First-principles data

Formula & System & Functional & Remark & Result \\
\hline
free-standing (101) slab of polar orthorhombic (Pca21) ZrO2 with 3 cation layers & bare slab, polar direction along c, face labels follow the polarization of the bulk-truncated structure & r2SCAN+rVV10 & not checked against measurements; the film left that phase as it relaxed, and what it became depends on the search & mean bond length of O bound to 2 cations (at the polarization's negative face) 2.00 Å; mean Bader charge of O bound to 2 cations (at the polarization's negative face) -1.24 e; mean bond length of O bound to 3 cations (at the polarization's negative face) 2.15 Å; mean Bader charge of O bound to 3 cations (at the polarization's negative face) -1.33 e \\
slab model of the antipolar orthorhombic Pbca Hf0.5Zr0.5O2 (011) surface (free-standing, 7 cation layers) & indexing cell: 10.0 × 5.2 × 5.1 Å, cation order: alternating Hf/Zr planes, adsorbates: none & r2SCAN+rVV10 & not checked against measurements & mean bond length of O bound to 2 cations (at the face with the higher vacuum level) 2.00 Å; mean Bader charge of O bound to 2 cations (at the face with the higher vacuum level) -1.26 e; mean bond length of O bound to 3 cations (at the face with the higher vacuum level) 2.14 Å; mean Bader charge of O bound to 3 cations (at the face with the higher vacuum level) -1.32 e \\
a free-standing (101) film of 12 cation layers cut from polar orthorhombic (Pca21) HfO2 & polar axis c, with 1 × (OH⁻ added on the positive face and H⁺ added on the negative face) per 36 Å² cell & r2SCAN+rVV10 & not checked against measurements & mean bond length of O bound to 2 cations (at the polarization's negative face) 1.97 Å; mean Bader charge of O bound to 2 cations (at the polarization's negative face) -1.25 e; mean bond length of O bound to 3 cations (at the polarization's negative face) 2.14 Å; mean Bader charge of O bound to 3 cations (at the polarization's negative face) -1.32 e; mean bond length of OH bound to 2 cations (at the polarization's negative face) 2.22 Å; mean Bader charge of OH bound to 2 cations (at the polarization's negative face) -0.70 e \\